Computed values

Calculations on Sr2RhCoSi2 (P-4m2) with MACE-MPA-0 (machine-learned potential) yield an elastic stiffness constant C44 of 22.10 GPa and a Poisson's ratio (Voigt–Reuss–Hill average) of 0.247. Calculations on Sc₄C₂SbTe (P6̄m2) with PET-MAD-S 1.6 (machine-learned potential) yield an elastic stiffness constant C44 of 74.32 GPa, a Poisson's ratio (Voigt–Reuss–Hill average) of 0.208, a speed of sound (longitudinal, polycrystalline) of 6.013 km s⁻¹, a transverse wave speed c_T in a polycrystalline solid of 3.653 km s⁻¹ and a Debye temperature Θ_D from the average sound velocity of 457.4 K. Calculations on Ba₂TiSnO₆ (P4/mmm) with HSE06 yield an elastic stiffness constant C44 of 117.7 GPa, a Poisson's ratio (Voigt–Reuss–Hill average) of 0.244, a speed of sound (longitudinal, polycrystalline) of 6.955 km s⁻¹, a transverse wave speed c_T in a polycrystalline solid of 4.045 km s⁻¹ and a Debye temperature Θ_D from the average sound velocity of 564.2 K. With MACE-MPA-0 (machine-learned potential), we obtain for In₄PAsSb₂ (P3m1) an elastic stiffness constant C44 of 17.69 GPa, a Poisson's ratio (Voigt–Reuss–Hill average) of 0.318, an empirically estimated Vickers hardness of 2.938 GPa, a speed of sound (longitudinal, polycrystalline) of 3.726 km s⁻¹, a transverse wave speed c_T in a polycrystalline solid of 1.925 km s⁻¹ and a Debye temperature Θ_D from the average sound velocity of 202.2 K. Calculations on MgAl₂Se₄ (I4̄2m) with HSE06 yield an elastic stiffness constant C44 of 22.24 GPa and a Poisson's ratio (Voigt–Reuss–Hill average) of 0.283. With SevenNet-l3i5 (machine-learned potential), we obtain for MnIr₄ (I4/m) (remark: not the ground state) an elastic stiffness constant C44 of 189.8 GPa, a Poisson's ratio (Voigt–Reuss–Hill average) of 0.323, a speed of sound (longitudinal, polycrystalline) of 4.908 km s⁻¹, a transverse wave speed c_T in a polycrystalline solid of 2.509 km s⁻¹ and a Debye temperature Θ_D from the average sound velocity of 347.6 K. Calculations on Mg₆Y₂Zr (P6/mmm) with PET-OMat-S (machine-learned potential) yield an elastic stiffness constant C44 of 21.53 GPa, a Poisson's ratio (Voigt–Reuss–Hill average) of 0.237, a speed of sound (longitudinal, polycrystalline) of 5.073 km s⁻¹, a transverse wave speed c_T in a polycrystalline solid of 2.980 km s⁻¹ and a Debye temperature Θ_D from the average sound velocity of 337.3 K. Calculations on LiMgH₃ (R3̄) with PET-OMat-S+D3(BJ) (machine-learned potential) yield an elastic stiffness constant C44 of 40.58 GPa, a Poisson's ratio (Voigt–Reuss–Hill average) of 0.141, a speed of sound (longitudinal, polycrystalline) of 8.608 km s⁻¹, a transverse wave speed c_T in a polycrystalline solid of 5.565 km s⁻¹ and a Debye temperature Θ_D from the average sound velocity of 874.7 K. With SevenNet-0 (machine-learned potential), we obtain for Sc₂NbB₆ (P6/mmm) an elastic stiffness constant C44 of 72.21 GPa and a Poisson's ratio (Voigt–Reuss–Hill average) of 0.330. Calculations on Ta3Ru2Al (P4/mmm) with SevenNet-l3i5 (machine-learned potential) yield an elastic stiffness constant C44 of 44.86 GPa, a Poisson's ratio (Voigt–Reuss–Hill average) of 0.425, a speed of sound (longitudinal, polycrystalline) of 4.232 km s⁻¹, a transverse wave speed c_T in a polycrystalline solid of 1.529 km s⁻¹ and a Debye temperature Θ_D from the average sound velocity of 203.8 K. Calculations on 2H-SiC (P63mc) with GFN1-xTB (tight binding) yield an elastic stiffness constant C44 of 107.4 GPa, a Poisson's ratio (Voigt–Reuss–Hill average) of 0.231, a speed of sound (longitudinal, polycrystalline) of 11.37 km s⁻¹, a transverse wave speed c_T in a polycrystalline solid of 6.721 km s⁻¹ and a Debye temperature Θ_D from the average sound velocity of 987.4 K. As measured, SiC (3C, F-43m) has a Debye temperature of 1200 K (quoted as acoustic-phonon Debye temperature, approximate). As measured, SiC (phase not stated) has a Poisson's ratio of 0.14 (ceramic grade SiC-2), a longitudinal speed of sound of 11.73 km/s (ultrasonic) and a transverse speed of sound of 7220 m/s (ceramic, sintered, high density plate, ultrasound). With HSE06, we obtain for Ga2SiSe (I-42d) an elastic stiffness constant C44 of 47.13 GPa, a Poisson's ratio (Voigt–Reuss–Hill average) of 0.245, a speed of sound (longitudinal, polycrystalline) of 5.040 km s⁻¹, a transverse wave speed c_T in a polycrystalline solid of 2.927 km s⁻¹ and a Debye temperature Θ_D from the average sound velocity of 339.2 K.